Simulation summary

hybrid DFT (HSE06) gives ZnPtF<sub>6</sub> (P-31c, trigonal) (remark: doubtful: it includes the strain energy of another functional's geometry) a formation energy of -1.9 eV/atom. PET-OMat-S (machine-learned potential) gives Ca<sub>2</sub>PdPtAu<sub>2</sub>Al<sub>4</sub> (Amm2, orthorhombic) a formation energy of -0.8 eV/atom. PET-MAD-S 1.6 (machine-learned potential) gives ZrNbSe2Te2 (P3m1) (remark: doubtful: it includes the strain energy of another functional's geometry) a formation energy of -1.0 eV/atom. DFT (r2SCAN) gives HfRh<sub>5</sub> (Cmmm, orthorhombic) a formation energy of -0.5 eV/atom. DFT-PBEsol gives MnPt<sub>7</sub>Si<sub>2</sub> (I4/mmm, tetragonal) a formation energy of -0.6 eV/atom. DFT-PBEsol gives CaRhCoP2 (I-4m2) a formation energy of -1.0 eV/atom. DFT-PBEsol predicts that WNi<sub>3</sub>AlGa (P4mm, tetragonal) has a formation energy of -0.3 eV/atom. DFT (LDA) gives 1T-NbS<sub>2</sub> a formation energy of -1.2 eV/atom. In the lab, NbS2 (phase not stated) shows a formation enthalpy of -356 kJ/mol (298.15 K).